First-principles data

tetragonal Cu5PtNi2 [I4/mmm] / SevenNet-l3i5 (machine-learned potential) / B0 170 GPa
Ca2Fe2Cu [Immm] / r2SCAN (remark: not the ground state) / B0 44 GPa